Relaxed structures from a DFT study of these cases:
- the reaction Hf(CF3COO)2* + F* + CF3COOH(g) → Hf(CF3COO)3* + HF(g) at a top Hf atom (originally bonded to 6 F; already out on the surface, 6.3 Å from its lattice site) on fluorinated monoclinic HfO2(-111), with 18.3 F per nm²
- the reaction Hf(CF3COO)3* + F* → Hf vacancy + HfF(CF3COO)3(g) at a top Hf atom (originally bonded to 6 F; already out on the surface, 6.3 Å from its lattice site) on fluorinated monoclinic HfO2(-111), with 18.3 F per nm²
- the reaction Hf* + 4 F* → Hf vacancy + HfF4(g) at a top Hf atom (originally bonded to 6 F; already out on the surface, 6.3 Å from its lattice site) on fluorinated monoclinic HfO2(-111), with 18.3 F per nm²
- the reaction Hf* + 4 F* + 3 CF3COOH(g) → Hf vacancy + HfF(CF3COO)3(g) + 3 HF(g) at a top Hf atom (originally bonded to 6 F; already out on the surface, 6.3 Å from its lattice site) on fluorinated monoclinic HfO2(-111), with 18.3 F per nm²
- a top Hf atom (originally bonded to 6 F; already out on the surface, 6.3 Å from its lattice site) carrying 2 CF3COO (the surface has 2 F fewer) on fluorinated monoclinic HfO2(-111), with 18.3 F per nm²
- a top Hf atom (originally bonded to 6 F; already out on the surface, 6.3 Å from its lattice site) carrying 3 CF3COO (the surface has 3 F fewer) on fluorinated monoclinic HfO2(-111), with 18.3 F per nm²

They can include metastable forms and reference structures, such as a clean host or a free molecule. Learned potentials proposed many of the starting structures, and made any amorphous part.

A slab (C6F54Hf36O54), relaxed in r2SCAN+rVV10 with the first 48 atoms held:
150
Lattice="11.8704 0 0 -4.9449 11.0328 0 0 0 30" pbc="T T F"
F 9.338 1.95 6.002
F 3.736 5.632 6
F -1.868 9.308 6
F 6.496 1.331 6.55
F 0.893 5.012 6.549
F 7.156 8.689 6.55
F 2.478 2.904 6.79
F 8.741 6.584 6.793
F 3.136 10.257 6.793
F -0.059 2.375 6.91
F 6.208 6.051 6.912
F 0.603 9.726 6.913
F 7.902 3.656 7.112
F 2.297 7.333 7.113
F -3.308 11.009 7.113
F 10.588 0.273 7.436
F 4.982 3.952 7.436
F -0.624 7.63 7.437
O 4.238 0.622 7.831
Hf 9.644 2.478 7.787
O -1.368 4.301 7.831
Hf 4.039 6.155 7.787
O 4.898 7.978 7.832
Hf -1.566 9.832 7.787
Hf 6.326 0.195 8.047
Hf 0.721 3.875 8.045
Hf 6.986 7.552 8.046
Hf 3.796 2.488 8.232
Hf -1.809 6.166 8.234
Hf 4.457 9.844 8.233
F 8.348 0.873 8.5
F 2.743 4.551 8.499
F -2.862 8.229 8.502
Hf 0.484 0.349 8.714
Hf 6.749 4.027 8.713
Hf 1.143 7.705 8.713
F 1.806 2.053 8.871
O 5.873 2.157 8.941
F 8.072 5.729 8.873
O 0.267 5.835 8.941
F 2.467 9.407 8.875
O 6.533 9.512 8.942
O -0.677 2.062 9.205
O 5.588 5.74 9.205
O -0.017 9.419 9.206
O 8.494 3.226 9.455
O 2.889 6.904 9.455
O -2.716 10.583 9.456
O 3.792 2.902 10.188
O -1.794 6.571 10.172
O 4.476 10.288 10.169
O 6.601 0.198 10.481
O 1.006 3.874 10.522
O 7.253 7.553 10.474
O 0.212 0.261 10.803
O 6.477 3.937 10.816
O 0.88 7.612 10.823
Hf 5.478 1.982 11.096
Hf -0.099 5.657 11.111
Hf 6.155 9.327 11.094
Hf -0.288 2.305 11.236
O 4.207 0.416 11.261
O -1.384 4.086 11.303
Hf 5.965 5.992 11.302
O 4.863 7.782 11.257
Hf 0.377 9.674 11.317
Hf 8.531 3.506 11.525
O 4.011 5.361 11.522
Hf 2.927 7.153 11.513
O -1.565 9.027 11.541
Hf -2.669 10.81 11.489
O 9.645 1.701 11.581
Hf 8.362 0.116 11.719
Hf -2.868 7.462 11.723
Hf 2.765 3.795 11.798
O 1.767 1.819 12.03
O 8.008 5.55 12.001
O 2.439 9.223 12.008
O 7.221 1.896 12.297
O -3.973 9.256 12.3
O 1.648 5.596 12.368
O -1.187 6.525 12.623
O 5.112 10.216 12.647
O 4.487 2.885 12.696
F -0.203 2.524 13.302
O 5.932 6.233 13.358
O 0.469 10.03 13.371
O 8.653 3.677 13.611
O 3.29 7.392 13.594
O -2.26 10.938 13.57
O 8.047 0.004 13.906
O 2.349 3.644 13.917
O -3.245 7.316 13.856
F 0.798 7.483 13.914
Hf 1.505 1.596 14.1
Hf 7.637 5.4 14.125
Hf 2.182 9.13 14.113
O 0.21 0.038 14.242
F -0.047 4.994 14.325
Hf 7.663 2.087 14.454
F 6.155 8.709 14.507
F 5.632 1.33 14.616
Hf -1.219 6.829 14.599
Hf -3.529 9.315 14.565
Hf 5.201 10.73 14.608
F 9.752 1.653 14.71
Hf 4.477 3.375 14.695
O 6.427 3.757 14.673
Hf 1.872 5.647 14.662
O 3.926 5.251 15.035
O -1.489 8.785 14.964
F 3.323 1.69 15.143
Hf 4.82 7.062 15.101
Hf -0.681 10.645 15.083
F 9.35 5.508 15.447
F 3.956 9.198 15.351
F 6.656 6.209 15.728
F 1.106 9.631 15.74
F 0.626 2.316 15.763
F 2.56 7.213 15.827
F -2.743 10.773 15.903
F 0.138 6.642 16.04
F 7.706 1.649 16.306
F 7.88 8.602 16.27
F 1.619 4.559 16.447
O 5.785 10.94 16.621
O 4.57 3.123 16.805
F 4.55 0.218 16.881
F 4.893 7.406 16.96
F 7.888 4.247 17.407
O 10.327 2.981 17.491
C 11.235 0.143 17.749
O 2.658 2.451 17.733
C 3.898 2.608 17.727
Hf 0.658 3.121 17.716
C -1.651 4.193 17.835
O -0.624 4.906 17.948
O 0.144 1.067 18.051
F 8.81 6.08 18.119
C 8.833 4.757 18.206
F 4.669 9.743 18.708
F 5.937 1.967 18.77
F 6.755 9.162 18.876
C 5.909 10.191 18.888
C 4.662 2.223 19.016
F 8.557 4.397 19.462
F 4.1 1.184 19.615
F 0.863 3.352 19.569
F 4.588 3.286 19.84
F 5.982 10.799 20.069

A slab (C6F54Hf36O54), relaxed in r2SCAN+rVV10 with the first 48 atoms held:
150
Lattice="11.8704 0 0 -4.9449 11.0328 0 0 0 30" pbc="T T F"
F 9.338 1.95 6.002
F 3.736 5.632 6
F -1.868 9.308 6
F 6.496 1.331 6.55
F 0.893 5.012 6.549
F 7.156 8.689 6.55
F 2.478 2.904 6.79
F 8.741 6.584 6.793
F 3.136 10.257 6.793
F -0.059 2.375 6.91
F 6.208 6.051 6.912
F 0.603 9.726 6.913
F 7.902 3.656 7.112
F 2.297 7.333 7.113
F -3.308 11.009 7.113
F 10.588 0.273 7.436
F 4.982 3.952 7.436
F -0.624 7.63 7.437
O 4.238 0.622 7.831
Hf 9.644 2.478 7.787
O -1.368 4.301 7.831
Hf 4.039 6.155 7.787
O 4.898 7.978 7.832
Hf -1.566 9.832 7.787
Hf 6.326 0.195 8.047
Hf 0.721 3.875 8.045
Hf 6.986 7.552 8.046
Hf 3.796 2.488 8.232
Hf -1.809 6.166 8.234
Hf 4.457 9.844 8.233
F 8.348 0.873 8.5
F 2.743 4.551 8.499
F -2.862 8.229 8.502
Hf 0.484 0.349 8.714
Hf 6.749 4.027 8.713
Hf 1.143 7.705 8.713
F 1.806 2.053 8.871
O 5.873 2.157 8.941
F 8.072 5.729 8.873
O 0.267 5.835 8.941
F 2.467 9.407 8.875
O 6.533 9.512 8.942
O -0.677 2.062 9.205
O 5.588 5.74 9.205
O -0.017 9.419 9.206
O 8.494 3.226 9.455
O 2.889 6.904 9.455
O -2.716 10.583 9.456
O 3.799 2.897 10.185
O -1.795 6.574 10.178
O 4.475 10.289 10.169
O 6.605 0.191 10.485
O 1.006 3.877 10.52
O 7.254 7.557 10.482
O 0.209 0.259 10.804
O 6.476 3.938 10.817
O 0.881 7.615 10.825
Hf 5.491 1.976 11.098
Hf -0.116 5.662 11.121
Hf 6.157 9.329 11.098
Hf -0.283 2.306 11.242
O 4.207 0.416 11.262
O -1.385 4.086 11.299
Hf 5.97 5.997 11.304
O 4.855 7.785 11.252
Hf 0.372 9.676 11.314
Hf 8.531 3.506 11.524
O 4.007 5.363 11.535
Hf 2.93 7.159 11.496
O -1.567 9.029 11.539
Hf -2.672 10.815 11.495
O 9.655 1.699 11.59
Hf 8.371 0.113 11.726
Hf -2.859 7.462 11.738
Hf 2.777 3.773 11.774
O 1.761 1.819 12.025
O 8.01 5.551 11.995
O 2.435 9.218 12.022
O 7.232 1.89 12.295
O -3.975 9.258 12.31
O 1.634 5.602 12.358
O 5.102 10.202 12.647
O 4.505 2.87 12.689
O -1.174 6.521 12.664
F -0.167 2.603 13.314
O 5.946 6.286 13.346
O 0.453 10.01 13.375
O 8.653 3.686 13.597
O 3.225 7.357 13.611
O -2.277 10.947 13.573
O 2.389 3.638 13.88
O -3.241 7.32 13.86
O 3.091 11.031 13.928
Hf 1.492 1.606 14.127
Hf 7.623 5.399 14.119
Hf 2.151 9.134 14.117
F 0.744 7.465 14.178
O 0.191 0.06 14.256
Hf 7.688 2.098 14.459
F -0.008 5.132 14.51
Hf 2 5.632 14.525
F 6.151 8.722 14.528
F 5.659 1.328 14.641
F 9.77 1.66 14.627
Hf -3.54 9.332 14.568
Hf 5.182 10.728 14.623
Hf 4.498 3.35 14.704
O 6.441 3.756 14.679
Hf -1.29 6.829 14.676
O -1.509 8.806 14.945
O 4.011 5.252 14.963
F 3.337 1.672 15.128
Hf 4.832 7.079 15.125
Hf -0.698 10.656 15.098
F 3.931 9.157 15.337
F 9.237 5.518 15.466
F 6.634 6.203 15.733
F 0.815 2.332 15.844
F 1.103 9.663 15.756
F 2.521 7.125 15.872
F -2.756 10.774 15.91
F 7.795 1.745 16.324
F 1.694 4.664 16.319
F 7.903 8.57 16.262
O -0.416 6.741 16.565
O 5.656 10.967 16.607
O 4.426 3.192 16.792
F 4.532 0.248 16.882
F -1.201 3.71 16.977
F 4.877 7.403 16.983
C 11.04 0.313 17.742
Hf 0.536 3.431 17.7
C 3.808 2.737 17.792
C -0.005 6.598 17.751
O 2.576 2.686 17.941
O -0.198 1.333 17.996
F -0.853 8.768 18.183
O 0.37 5.552 18.29
F 1.282 8.442 18.417
F 5.925 2.04 18.637
C 0.072 7.897 18.593
F 6.59 9.297 18.784
F 4.518 9.947 18.814
C 5.786 10.357 18.897
C 4.675 2.292 18.996
F 4.156 1.225 19.588
F 0.384 3.342 19.573
F 4.679 3.311 19.874
F -0.108 7.648 19.881
F 5.981 10.927 20.077

A slab (C6F54Hf36O54), relaxed in r2SCAN+rVV10 with the first 48 atoms held:
150
Lattice="11.8704 0 0 -4.9449 11.0328 0 0 0 30" pbc="T T F"
F 9.338 1.95 6.002
F 3.736 5.632 6
F -1.868 9.308 6
F 6.496 1.331 6.55
F 0.893 5.012 6.549
F 7.156 8.689 6.55
F 2.478 2.904 6.79
F 8.741 6.584 6.793
F 3.136 10.257 6.793
F -0.059 2.375 6.91
F 6.208 6.051 6.912
F 0.603 9.726 6.913
F 7.902 3.656 7.112
F 2.297 7.333 7.113
F -3.308 11.009 7.113
F 10.588 0.273 7.436
F 4.982 3.952 7.436
F -0.624 7.63 7.437
O 4.238 0.622 7.831
Hf 9.644 2.478 7.787
O -1.368 4.301 7.831
Hf 4.039 6.155 7.787
O 4.898 7.978 7.832
Hf -1.566 9.832 7.787
Hf 6.326 0.195 8.047
Hf 0.721 3.875 8.045
Hf 6.986 7.552 8.046
Hf 3.796 2.488 8.232
Hf -1.809 6.166 8.234
Hf 4.457 9.844 8.233
F 8.348 0.873 8.5
F 2.743 4.551 8.499
F -2.862 8.229 8.502
Hf 0.484 0.349 8.714
Hf 6.749 4.027 8.713
Hf 1.143 7.705 8.713
F 1.806 2.053 8.871
O 5.873 2.157 8.941
F 8.072 5.729 8.873
O 0.267 5.835 8.941
F 2.467 9.407 8.875
O 6.533 9.512 8.942
O -0.677 2.062 9.205
O 5.588 5.74 9.205
O -0.017 9.419 9.206
O 8.494 3.226 9.455
O 2.889 6.904 9.455
O -2.716 10.583 9.456
O 3.797 2.898 10.185
O -1.796 6.576 10.178
O 4.475 10.287 10.169
O 6.606 0.19 10.483
O 1.006 3.877 10.526
O 7.256 7.556 10.486
O 0.21 0.26 10.803
O 6.476 3.938 10.816
O 0.883 7.617 10.825
Hf 5.488 1.977 11.094
Hf -0.122 5.668 11.131
Hf 6.162 9.325 11.093
Hf -0.287 2.307 11.239
O 4.21 0.416 11.258
O -1.387 4.083 11.293
Hf 5.971 5.997 11.305
O 4.858 7.785 11.254
Hf 0.375 9.673 11.319
Hf 8.53 3.506 11.523
O 4.009 5.362 11.528
Hf 2.931 7.158 11.499
O -1.563 9.031 11.543
Hf -2.669 10.811 11.488
O 9.651 1.697 11.592
Hf 8.365 0.112 11.723
Hf 2.771 3.784 11.774
Hf -2.85 7.458 11.753
O 1.763 1.818 12.024
O 8.009 5.549 11.998
O 2.438 9.217 12.028
O 7.226 1.891 12.294
O -3.971 9.264 12.309
O 1.641 5.602 12.363
O 5.106 10.207 12.643
O 4.501 2.872 12.69
O -1.18 6.516 12.661
F -0.171 2.589 13.31
O 5.937 6.266 13.351
O 0.46 10.022 13.378
O 8.658 3.678 13.599
O 3.251 7.353 13.604
O -2.265 10.961 13.566
O 8.043 0.004 13.925
O 2.384 3.643 13.886
O -3.261 7.325 13.872
Hf 1.507 1.602 14.103
Hf 7.636 5.403 14.119
F 0.762 7.473 14.08
Hf 2.154 9.119 14.127
O 0.191 0.067 14.246
Hf 7.685 2.099 14.454
F -0.006 5.104 14.483
F 6.144 8.722 14.509
F 5.654 1.333 14.65
Hf 1.972 5.646 14.55
Hf -3.542 9.333 14.563
Hf 5.184 10.724 14.6
F 9.771 1.658 14.669
Hf 4.499 3.358 14.689
O 6.439 3.758 14.662
Hf -1.268 6.83 14.716
O -1.525 8.825 14.947
O 3.987 5.244 15.013
F 3.329 1.696 15.15
Hf 4.833 7.069 15.117
Hf -0.696 10.654 15.092
F 3.938 9.173 15.337
F 9.252 5.497 15.468
F 6.638 6.198 15.733
F 0.733 2.351 15.807
F 2.52 7.168 15.841
F 1.108 9.673 15.754
F -2.777 10.812 15.894
F 7.785 1.785 16.331
F 1.668 4.638 16.349
F 7.86 8.622 16.268
F -0.279 6.812 16.364
O 5.687 10.969 16.623
O 4.572 3.12 16.81
F 4.515 0.214 16.898
F 4.89 7.43 16.969
F -0.963 4.071 17.318
C 11.069 0.311 17.743
Hf 0.711 3.291 17.676
O 2.686 2.512 17.841
C 3.931 2.632 17.767
O -0.174 1.351 17.998
F 6.004 2.023 18.766
F 4.646 9.83 18.804
O 1.467 4.916 18.945
F 6.774 9.405 18.894
C 5.855 10.372 18.923
C 4.726 2.23 19.03
F 4.203 1.153 19.602
O 0.472 3.194 19.844
F 4.621 3.26 19.895
C 1.06 4.306 19.968
F 5.934 11.01 20.086
F 1.72 6.132 21.319
C 1.308 4.874 21.377
F 2.249 4.133 21.974
F 0.19 4.81 22.099
